DFT results

compound, space group, case, observed, theory, remark, magnetic moment [μB/atom]
FeI₂, -, "atomically thin sheet, 2L, parallel orientation, I eclipsing I", -, DFT (PBE), -, 1.33
NiPdCo, No. 156, -, -, PW91, -, 0.93
MnP, No. 62, -, "saturation moment per atom 0.6 μB (B31, 2S per Mn from saturation magnetization)", DFT-LDA, -, 0.59
MoVSe4, P-6m2, -, -, DFT-LDA, -, 0.11
CrMnN₂F₂, No. 35, "superlattice, 2/2 stacking", -, PBEsol+U, -, 0.83
Sc2TaNbRu2Fe2, Pma2, 2 + 2 superlattice, -, DFT (PBEsol), -, 0.03
Ni₂Mn₂SeSTe₂, No. 156, "superlattice, 2/2 stacking", -, HSE03, doubtful, 0.75
Mn2CuCoGe2, P-6m2, -, -, DFT (PBE), -, 1.01
PtCo₂Pd, No. 12, -, -, DFT (PBEsol), -, 1.06
CrTiN₂, No. 123, "superlattice, 1/1 stacking", -, vdW-DF-C09, -, 0.59
CoCu, P4/mmm, 3 + 3 superlattice, -, DFT (PBEsol), -, 0.84
CrFeCN, P3m1, 2 + 2 superlattice, -, DFT (PBE), -, 0.75
NiMnSeTe, No. 156, -, -, HSE03, doubtful, 0.75
Ni₂PtPdCo₂Fe₂, No. 47, "superlattice, 1/1 stacking", -, DFT (PBE), -, 1.41
FePdNiPt, P4/mmm, 2 + 2 superlattice, -, DFT-LDA, -, 1.09
CoRhNi2Cu2, P3m1, 1 + 1 superlattice, -, DFT-LDA, -, 0.47